Formula  Method  Remark  Spread (standard deviation) across sites of the occupied Kohn–Sham defect state for a hydroxyl next to two trapped electrons, charge state -1 [eV]
interstitial H in non-crystalline In-Si oxide of metal ratio In:Si = 14:1  HSE06 (relaxed in HSE06)  a learned potential made the glass; not checked against measurements; leaves out levels buried in the valence band; some of its traps are shallow in r2SCAN, and may ionise in a larger cell  0.30